DFT results

According to MACE-MPA-0 (machine-learned potential), Ge1 Nb2 Si1 Ti2 (P4mm, No. 99) (remark: without LO-TO splitting) has a highest optical phonon frequency at Γ of 377 cm⁻¹.